DFT results

Calculations on rhombohedral ordered InP0.5Sb0.5 (R-3m) with MACE-MPA-0 (machine-learned potential) yield a ΔHf of 0.02 eV per atom.
With SevenNet-l3i5 (machine-learned potential), we obtain for ZrTaNb2N4 (Pmm2) a ΔHf of -1.25 eV per atom.
With PBE, we obtain for β-GaAlO3 (C2/m) (+1.5% uniaxial strain along [010]) a cell volume per atom of 10.5 A^3/atom.
With HSE06@PBE, we obtain for trigonal Se (P3_221) (-1% biaxial strain parallel to (0001)) a calculated bandgap energy of 0.91 eV. In experiments on unstrained Se (grey (trigonal), P3121), the band gap is 1.8 eV.